According to RPBE, a nearest-neighbor V_Sc–H_i pair in cubic scandium trialuminide (space group Pm-3m, cubic) (in a hole beside the vacant site) (remark: not checked against measurements) has a formation energy relative to the most stable H site in the extreme Al-rich limit, where a native defect has zero formation energy of 0.00 eV, a formation energy relative to the most stable H site in the extreme Sc-rich limit, where a native defect has zero formation energy of 2.11 eV and a defect formation energy relative to the lowest-energy H site, with chemical potentials halfway between their extremes of 0.99 eV.

At the RPBE level, a nearest-neighbor V_Zr–H_i pair in orthorhombic zirconium disilicide (space group Cmcm, orthorhombic) (remark: not checked against measurements) shows a formation energy relative to the most stable H site in the extreme Zr-rich limit, where a native defect has zero formation energy of 3.43 eV, a formation energy relative to the most stable H site in the extreme Si-rich limit, where a native defect has zero formation energy of 0.00 eV and a defect formation energy relative to the lowest-energy H site, with chemical potentials halfway between their extremes of 1.21 eV.